Computed values

PBEsol gives trigonal NbMo₂Si₃C₆ in No. 156 a heat of formation of 0.1 eV per atom.

SevenNet-0 (machine-learned potential) predicts that orthorhombic HfSiC₂ in No. 25 (remark: doubtful: it includes the strain energy of another functional's geometry) has a heat of formation of 0.5 eV per atom.

MACE-MPA-0 (machine-learned potential) gives orthorhombic BaBiCuTe₃ in No. 63 a heat of formation of -0.7 eV per atom.

LDA predicts that trigonal In₂NBi in No. 156 (remark: doubtful: it includes the strain energy of another functional's geometry) has a heat of formation of 0.0 eV per atom.